DFT results

| crystal | system | functional | remark | result |
|---|---|---|---|---|
| gaseous Ta(NEt)I3 | name: (ethylimido)triiodotantalum | binary-encounter-Bethe (BEB) theory on Hartree-Fock orbitals with an ωB97M-V threshold | not checked against measurements; Hartree-Fock's electronic state may differ from DFT's | maximum total EI cross section 26.1 Å²; electron energy at the peak of the ionisation cross section 62 eV |
| gaseous Ti(SH)2 | name: bis(sulfanyl)titanium | binary-encounter-Bethe (BEB) theory on Hartree-Fock orbitals with an ωB97M-V threshold | not checked against measurements; Hartree-Fock's electronic state may differ from DFT's | maximum total EI cross section 12.2 Å²; electron energy at the peak of the ionisation cross section 62 eV |
| gaseous InMe2(dmp) | name: (3-dimethylaminopropyl)dimethylindium (DADI) | binary-encounter-Bethe (BEB) theory on Hartree-Fock orbitals with an ωB97M-V threshold | not checked against measurements | maximum total EI cross section 25.4 Å²; electron energy at the peak of the ionisation cross section 76 eV |
| gaseous ZrO(OH) | name: hydroxooxozirconium | binary-encounter-Bethe (BEB) theory on Hartree-Fock orbitals with an ωB97M-V threshold | not checked against measurements; Hartree-Fock's electronic state may differ from DFT's | maximum total EI cross section 7.87 Å²; electron energy at the peak of the ionisation cross section 78 eV |
| gaseous Sn(NMe2)3 | name: tris(dimethylamido)tin | binary-encounter-Bethe (BEB) theory on Hartree-Fock orbitals with an ωB97M-V threshold | not checked against measurements | maximum total EI cross section 27.1 Å²; electron energy at the peak of the ionisation cross section 74 eV |
| gaseous Ge(SiH3)4 | name: tetrakis(silyl)germane | binary-encounter-Bethe (BEB) theory on Hartree-Fock orbitals with an ωB97M-V threshold | not checked against measurements | maximum total EI cross section 21.7 Å²; electron energy at the peak of the ionisation cross section 58 eV |
| gaseous SnF4 | name: tin tetrafluoride | binary-encounter-Bethe (BEB) theory on Hartree-Fock orbitals with an ωB97M-V threshold | - | maximum total EI cross section 6.56 Å² |
| gaseous Mo(NtBu)2H2 | name: bis(tert-butylimido)dihydridomolybdenum | binary-encounter-Bethe (BEB) theory on Hartree-Fock orbitals with an ωB97M-V threshold | not checked against measurements; Hartree-Fock's electronic state may differ from DFT's | maximum total EI cross section 29.5 Å²; electron energy at the peak of the ionisation cross section 76 eV |
| gaseous TiO(OH)2 | name: dihydroxooxotitanium | binary-encounter-Bethe (BEB) theory on Hartree-Fock orbitals with an ωB97M-V threshold | not checked against measurements; its ionization threshold is unsure; Hartree-Fock's electronic state may differ from DFT's | maximum total EI cross section 8.21 Å²; electron energy at the peak of the ionisation cross section 95 eV |
| gaseous FeBr(CO)2 | name: bromodicarbonyliron | binary-encounter-Bethe (BEB) theory on Hartree-Fock orbitals with an ωB97M-V threshold | not checked against measurements; Hartree-Fock's electronic state may differ from DFT's; a ground state's spin is unsure | maximum total EI cross section 11.7 Å²; electron energy at the peak of the ionisation cross section 82 eV |
| gaseous CHF=CF | name: 1,2-difluorovinyl radical | binary-encounter-Bethe (BEB) theory on Hartree-Fock orbitals with an ωB97M-V threshold | - | maximum total EI cross section 5.35 Å² |
| gaseous B(iPr)Cl2 | name: dichloro(isopropyl)borane | binary-encounter-Bethe (BEB) theory on Hartree-Fock orbitals with an ωB97M-V threshold | not checked against measurements | maximum total EI cross section 15.5 Å²; electron energy at the peak of the ionisation cross section 74 eV |
| gaseous BCl2(OEt) | name: dichloro(ethoxy)borane | binary-encounter-Bethe (BEB) theory on Hartree-Fock orbitals with an ωB97M-V threshold | not checked against measurements | maximum total EI cross section 13.8 Å²; electron energy at the peak of the ionisation cross section 78 eV |
| gaseous SeO2(OH) | name: hydroxodioxoselenium | binary-encounter-Bethe (BEB) theory on Hartree-Fock orbitals with an ωB97M-V threshold | not checked against measurements; its ionization threshold is unsure | maximum total EI cross section 6.94 Å²; electron energy at the peak of the ionisation cross section 96 eV |
| gaseous SnCl2Br | name: bromodichlorotin | binary-encounter-Bethe (BEB) theory on Hartree-Fock orbitals with an ωB97M-V threshold | not checked against measurements | maximum total EI cross section 13.4 Å²; electron energy at the peak of the ionisation cross section 64 eV |
| gaseous VO(OiPr)3 | name: triisopropoxooxovanadium | binary-encounter-Bethe (BEB) theory on Hartree-Fock orbitals with an ωB97M-V threshold | not checked against measurements; Hartree-Fock's electronic state may differ from DFT's | maximum total EI cross section 31.1 Å²; electron energy at the peak of the ionisation cross section 84 eV |